Al3Ni2 (space group No. 164) (Al excess of 0.2 at.%) was studied in RPBE + dilute-defect thermodynamics (remark: the same calculation in r2SCAN missed its lab check on diffusion in compounds; a lower path may exist), where its effective activation energy at 300 °C of diffusion by the Al antisite-vacancy pair, formation plus migration (in the basal plane) equals 2.23 eV, its effective activation energy at 300 °C of diffusion by the Ni antisite-vacancy pair, formation plus migration (in the basal plane) equals 6.56 eV and its effective activation energy at 300 °C of diffusion by the divacancy, formation plus migration (in the basal plane) equals 3.99 eV. AlCu (space group No. 12) (Cu-rich by 0.2 at.%, β = 125°) was studied in PBEsol + dilute-defect thermodynamics (remark: the same calculation in r2SCAN missed its lab check on diffusion in compounds; a lower path may exist), where its effective activation energy at 300 °C of diffusion by the Al antisite-vacancy pair, formation plus migration (along c) equals 2.84 eV and its effective activation energy at 300 °C of diffusion by the Cu antisite-vacancy pair, formation plus migration (along c) equals 2.31 eV.